First-principles data

Task: estimate the r2SCAN+rVV10 result for RhZrSbSe5 (space group Pm).
Answer: density 6.48 g/cm³, energy above competing phases 51 meV/atom, cohesive energy 4.35 eV/atom and states at Fermi level 0.18 per eV per atom

Q: What does r2SCAN+U give for CsFeO2 (space group Cmce)?
A: The density is 4.63 g/cm³ and the energy above competing phases is 22 meV/atom.

Q: What does r²SCAN give for Mo2SiO5 (space group C2)?
A: The density is 5.36 g/cm³, the energy above competing phases is 34 meV/atom, the cohesive energy is 6.05 eV/atom and the states at Fermi level is 0.08 per eV per atom.

Q: What does r2SCAN+rVV10 give for FePdSnGeS4 (space group P1)?
A: The density is 4.92 g/cm³, the energy above competing phases is 193 meV/atom, the cohesive energy is 3.99 eV/atom and the states at Fermi level is 0.19 per eV per atom.

Q: What does r2SCAN+rVV10 give for SrSn2 (space group R-3m)?
A: The density is 5.29 g/cm³, the energy above competing phases is 6 meV/atom, the cohesive energy is 3.58 eV/atom and the states at Fermi level is 0.14 per eV per atom.

Task: estimate the r2SCAN+rVV10 result for SiTe3 (space group P4_1).
Answer: density 5.17 g/cm³, energy above competing phases -4 meV/atom and cohesive energy 3.15 eV/atom

Task: estimate the r²SCAN result for CaRuInGe2 (space group P4_2/mmc).
Answer: density 6.64 g/cm³, energy above competing phases 132 meV/atom, cohesive energy 4.07 eV/atom and states at Fermi level 0.55 per eV per atom

Q: What does r²SCAN give for FeTi3S6 (space group P-31c)?
A: The density is 3.70 g/cm³, the cohesive energy is 5.03 eV/atom and the states at Fermi level is 0.344 per eV per atom.

Task: estimate the r²SCAN result for InMo2N3 (space group P-3m1).
Answer: density 8.19 g/cm³, cohesive energy 5.08 eV/atom and states at Fermi level 0.185 per eV per atom

Q: What does r2SCAN+rVV10 give for MnRu2Se5 (space group P2_1)?
A: The density is 7.08 g/cm³, the energy above competing phases is 49 meV/atom and the cohesive energy is 4.39 eV/atom.

Q: What does r²SCAN give for Na2HfSiO5 (space group P2_1/c) (no spin)?
A: The density is 4.67 g/cm³ and the cohesive energy is 5.97 eV/atom.

Task: estimate the r²SCAN result for TlOsO3 (space group P-31c).
Answer: density 8.51 g/cm³, energy above competing phases 23 meV/atom and cohesive energy 4.79 eV/atom

Task: estimate the r2SCAN+rVV10 result for YInHfTe5 (space group P2_1/c).
Answer: density 6.31 g/cm³, energy above competing phases 57 meV/atom and cohesive energy 4.24 eV/atom

Q: What does r2SCAN+U give for TiRu3O6 (space group P-1)?
A: The density is 6.76 g/cm³, the energy above competing phases is 110 meV/atom and the states at Fermi level is 0.37 per eV per atom.

Q: What does r²SCAN give for Mn2AlSi (space group I4/mmm)?
A: The density is 5.32 g/cm³, the cohesive energy is 3.99 eV/atom and the states at Fermi level is 0.618 per eV per atom.

Q: What does r2SCAN+rVV10 give for MgCoCuZn2As3 (space group R-3m)?
A: The density is 6.11 g/cm³, the energy above competing phases is 135 meV/atom, the cohesive energy is 3.14 eV/atom and the states at Fermi level is 0.32 per eV per atom.

Q: What does r²SCAN give for SrHg (space group Pm-3m)?
A: The density is 7.67 g/cm³, the energy above competing phases is -54 meV/atom, the cohesive energy is 1.71 eV/atom and the states at Fermi level is 0.62 per eV per atom.

Q: What does r²SCAN give for VC7S2 (space group P3)?
A: The density is 2.65 g/cm³, the energy above competing phases is 6 meV/atom, the cohesive energy is 6.70 eV/atom and the states at Fermi level is 0.13 per eV per atom.

Task: estimate the r2SCAN+U result for NaLi3Fe4Mo4O20 (space group Cm).
Answer: density 3.79 g/cm³ and energy above competing phases 77 meV/atom

Task: estimate the r2SCAN+rVV10 result for Sc2SbS5 (space group P-3m1).
Answer: density 3.49 g/cm³, energy above competing phases 242 meV/atom, cohesive energy 4.57 eV/atom and states at Fermi level 0.38 per eV per atom

Q: What does r2SCAN+rVV10 give for La2ZnO4 (space group P212121) (no spin)?
A: The density is 6.32 g/cm³ and the cohesive energy is 6.16 eV/atom.

Task: estimate the GGA-PBEsol result for Co3Zn3C (space group Fd-3m).
Answer: density 8.76 g/cm³, energy above competing phases 125 meV/atom and states at Fermi level 0.42 per eV per atom

Task: estimate the r²SCAN result for BaMg2In2N4 (space group I41/a).
Answer: density 5.66 g/cm³, energy above competing phases 25 meV/atom and cohesive energy 3.85 eV/atom

Q: What does r²SCAN give for V4CrRh (space group Pmma)?
A: The density is 7.54 g/cm³, the energy above competing phases is 30 meV/atom, the cohesive energy is 4.83 eV/atom and the states at Fermi level is 0.39 per eV per atom.

Task: estimate the r²SCAN result for YCo3Cu2 (space group P6/mmm).
Answer: density 7.72 g/cm³, energy above competing phases 43 meV/atom, cohesive energy 4.44 eV/atom and states at Fermi level 0.44 per eV per atom

Task: estimate the r²SCAN result for FrNiO2 (space group Cmce).
Answer: density 6.60 g/cm³ and energy above competing phases 75 meV/atom

Task: estimate the r²SCAN result for CrIrSi2 (space group P21/c).
Answer: density 9.08 g/cm³, energy above competing phases 59 meV/atom, cohesive energy 5.47 eV/atom and states at Fermi level 0.38 per eV per atom

Q: What does r2SCAN+rVV10 give for RhSiSe3Cl (space group C2/m)?
A: The density is 4.64 g/cm³, the energy above competing phases is 18 meV/atom and the cohesive energy is 4.06 eV/atom.

Task: estimate the r²SCAN result for Hf4VO8 (space group Pmmn).
Answer: density 9.33 g/cm³, energy above competing phases 160 meV/atom, cohesive energy 7.41 eV/atom and states at Fermi level 0.02 per eV per atom

Q: What does r2SCAN+rVV10 give for Zr2SnS6 (space group C2/m)?
A: The density is 4.02 g/cm³, the energy above competing phases is 64 meV/atom and the cohesive energy is 5.07 eV/atom.

Q: What does r2SCAN+U give for NiAl2O5 (space group P-1)?
A: The density is 4.24 g/cm³ and the energy above competing phases is 118 meV/atom.

Task: estimate the r²SCAN result for SrMgPF (space group R-3m).
Answer: density 3.24 g/cm³, energy above competing phases 18 meV/atom and cohesive energy 4.24 eV/atom